We ran DFT (r2SCAN) on AgYAs in P4/nmm, #129 (non-spin-polarized) and found that its mass density is 6.63 g/cm3, its energy of cohesion is 4.39 eV per atom and its N(E<sub>F</sub>) is 0.159 per eV per atom.
We ran DFT (r2SCAN) on Ti2AgAl in P4/mmm and found that its mass density is 5.77 g/cm3, its decomposition energy ΔE<sub>d</sub> (compound minus competing phases) is 49 meV atom⁻¹, its energy of cohesion is 4.16 eV per atom and its N(E<sub>F</sub>) is 0.58 per eV per atom.